| compound | symmetry | system | functional | volume [Å³/atom] |
|---|---|---|---|---|
| Zn4S3O | P3m1, trigonal | (0001) biaxial strain, ε = -2% | MACE-MPA-0 (machine-learned potential) | 17.7 |
| ZnCd2S2Se | P3m1, trigonal | - | Stillinger-Weber (force field) | 24.0 |